DFT results

With rev-vdW-DF2, we obtain for CH2 on CH2CHCH2/Mo(110) at a precoverage of 2.7 CH2CHCH2/nm² (1.12 nm² surface supercell) a d_min(C–Mo), adsorbate C to surface Mo of 2.19 Å, a d_min(H–Mo), adsorbate H to surface Mo of 1.96 Å and a longest C-H bond length in the adsorbate of 1.18 Å.